At the r²SCAN+rVV10 level, HfN2Ti2 (Immm) shows a formation energy of -1.74 eV per atom.
At the r²SCAN level, C36Ga12N11PSi36 (Cm) shows a formation energy of -0.36 eV per atom.
At the HSE level, F6Li2Sn (P42/mnm) shows a formation energy of -2.85 eV per atom.
At the r²SCAN level, MgPdAl (P63/mmc) shows a formation energy of -0.61 eV per atom.
According to r²SCAN, Na2CdSnS4 (Pmn21) has a formation energy of -0.95 eV per atom.
According to r²SCAN+rVV10, B20 RuSi has a formation energy of -0.67 eV per atom. As measured, RuSi (phase not stated) has a formation enthalpy of -15.9 kcal/mol (298 K).
At the DFT-LDA level, NiSTl (P21/c) shows a formation energy of -0.33 eV per atom.
At the r²SCAN level, Au2BiCd (P4/mmm) shows a formation energy of -0.01 eV per atom.